DFT results

Within optB86b-vdW, LiZrCoSi [P-43m] is found to have an electronic density of states near the Fermi level (within about 0.4 eV) of 0.425 states/eV per atom, an electron spin polarization in an energy window around EF of -22.36 % and a largest on-site spin moment of 0.946 Bohr magnetons.
Within DFT-HSE06, BiSbTi₂Zr₂ [I4mm] is found to have a K0 of 120 GPa.
C₄Ta₃Ti [Pm-3m] was studied in TM, where its volume per atom equals 10.8 A^3/atom.
CuZn₇ [Fmmm] was studied in DFT (LDA) (remark: doubtful: it relaxed to a cell whose proportions differ from the given one's by over 8%), where its lowest optical phonon frequency at Γ (imaginary shown as negative) equals 93.90 cm^-1.
Within HSE06+D3, C₁₆H₂₄Cl₂N₂O₄ [P-1] (-2% biaxial strain in the (001) plane) is found to have a longest O–X distance (X = first-shell neighbor) of 1.259 Å and a perpendicular strain ε⊥ along the (001) normal of 2.243 %.
C₇Si₄Ti₃ [R3m] (+1.6% biaxial strain in the (0001) plane) was studied in DFT-PBEsol, where its total energy per atom referenced to zero strain equals 7.508 meV atom⁻¹ and its average in-plane normal stress (+ tensile, − compressive) equals 6.500 GPa.
C₂LiS₂ [C2/m] was studied in BLYP+D3, where its harmonic average of the effective mass of holes over crystal directions equals 0.860 m₀.
Within DFT-HSE06, chalcopyrite AlCuS₂ (+6.75% shear strain between [100] and [001]) is found to have a calculated energy gap of 3.07 eV. Experimentally, unstrained AlCuS2 (I-42d) has a band gap of 3.45 eV.